DFT results

r2SCAN+U gives LuBi₃O₆ (space group P1̄, #2) an E_f of -1.95 eV atom⁻¹.